First-principles data

Mo3Nb4Pt [No. 47], (001) in-plane biaxial strain of +3% by MACE-MPA-0 (machine-learned potential) (remark: without LO-TO splitting) → highest Γ-point phonon frequency 226 cm^-1
As3Ir4SbTe4 [No. 8] by HSE06 hybrid DFT → mean atomic volume 21.0 Å3/atom
AlGaSb2 [No. 25] by GGA-PBEsol → frequency of the lowest Γ-point optical mode (negative values denote imaginary frequencies) 43.86 cm^-1
Co2GePSr [No. 107] by MACE-MPA-0 (machine-learned potential) → bulk modulus K 71 GPa
ClFK2 [No. 166] by r2SCAN meta-GGA (remark: doubtful) → hole effective mass mh* harmonically averaged over directions 2.093 m_e
Co3Si [P63/mmc] by HSE06 hybrid DFT → frequency of the lowest Γ-point optical mode (negative values denote imaginary frequencies) -27.22 cm^-1
Al7Ir [No. 65] by HISS → density of electronic states g(E) within roughly 0.2 eV on either side of the Fermi level 0.268 states/eV per atom
Cl4Cs2RbTl [No. 139], +1% [001] uniaxial strain by PET-OMAD-S (machine-learned potential) (remark: without LO-TO splitting) → highest Γ-point phonon frequency 131 cm^-1
LiNTeTh [No. 166] by HSE06 hybrid DFT → computed bandgap energy 1.83 eV
InO2Sc [No. 194] by r2SCAN meta-GGA → mean atomic volume 14.0 Å3/atom
AlGa2P2Sb [No. 44] by PET-OMat-S (machine-learned potential) → mean atomic volume 23.7 Å3/atom
Ca2O3Zn [No. 71] by HSE06 hybrid DFT (remark: without LO-TO splitting) → highest Γ-point phonon frequency 701 cm^-1
O3PtSr [No. 63] by r2SCAN meta-GGA → formation energy -1.75 eV/atom
AuLa2 [No. 166] by vdW-DF3-opt2 → computed bandgap energy 0.00 eV
SSeSn2 [No. 141], external pressure of 2 GPa by vdW-DF2 → mean atomic volume 28.2 Å3/atom
Al4As3P [No. 156] by GFN1-xTB (tight binding) → elastic constant C44 24.08 GPa, Poisson's ratio (Voigt–Reuss–Hill average) 0.307, empirical Vickers hardness estimate 4.546 GPa, longitudinal wave velocity of the polycrystalline aggregate 5.551 km/s, aggregate shear-wave velocity VS 2.931 km/s, Debye temperature ΘD from the average sound velocity 350.6 K
KNaCa2Br6 [R3], on the lattice of KNaSr2Br6 by GGA-PBEsol → computed lowest direct bandgap 4.328 eV
BaCu2BP [I4mm] by SevenNet-l3i5 (machine-learned potential) (remark: without LO-TO splitting) → highest Γ-point phonon frequency 366 cm^-1
AlInSe3SrTe [No. 39] by GGA-PBEsol → mean atomic volume 29.3 Å3/atom
half-Heusler lithium zinc arsenide, +1% [110] uniaxial strain by r2SCAN meta-GGA → density ρ 4.718 g cm⁻³, nearest-neighbor distance averaged over all atoms 2.555 Å, shortest Li nearest-neighbour distance 2.556 Å, longest Li bond length in the first coordination shell 2.569 Å, mean transverse strain ε_trans -0.179 % [experimental value: unstrained LiZnAs (zincblende, F-43m): density 4.58 g/cm³]
GaSbSe4 [No. 112] by PET-OMat-S+D3(BJ) (machine-learned potential) → formation energy -0.19 eV/atom
AuBaGa2Zn [No. 44] by r2SCAN meta-GGA → density of electronic states g(E) within roughly 0.2 eV on either side of the Fermi level 0.432 states/eV per atom, unscreened plasma energy averaged over polarisation directions 4.906 eV, direction-averaged resistivity scaling figure of merit (ρ0λ) 15.31 10⁻¹⁶ Ω m²
Al4Ba2Ga3InSr2 [No. 107], under +3% shear between [110] and [001] by r2SCAN meta-GGA (remark: without LO-TO splitting) → highest Γ-point phonon frequency 267 cm^-1
BeMg3Te4 [No. 215] by GGA-PBEsol → ⟨ε∞⟩ 6.149, isotropically averaged refractive index n(λ → ∞) 2.480, linear birefringence (e-ray index minus o-ray index) 0.000
ZrTi2Pd [P4/mmm] by GGA-PBEsol → density of electronic states g(E) within roughly 0.2 eV on either side of the Fermi level 0.961 states/eV per atom, mean Fermi velocity ⟨vF⟩ 2.842 10⁵ m/s, Hill shear modulus 57.18 GPa, Hill Young's modulus EH 149.6 GPa, elastic constant C11 205.0 GPa, elastic constant C12 95.50 GPa
Pb3O4 (red lead) [No. 55], +4.5% strain along [010], no Poisson relaxation by r2SCANh → computed lowest direct bandgap 2.466 eV
S3TeTiW [No. 156] by r2SCAN+D3(BJ) → frequency of the lowest Γ-point optical mode (negative values denote imaginary frequencies) 31.16 cm^-1
Na4P2Zn [No. 166] by HSE06 hybrid DFT → computed bandgap energy 1.57 eV
Ni4ScZn [No. 216] by WC → computed bandgap energy 0.00 eV
Al4Co3Ru [No. 123] by PET-OMat-S (machine-learned potential) (remark: without LO-TO splitting) → highest Γ-point phonon frequency 393 cm^-1
BiLuO4 [No. 15] by GGA-PBEsol → formation energy -2.05 eV/atom
NaLaTi2O6 [C2/m] by r2SCAN meta-GGA → electron band mass 1.92 m_e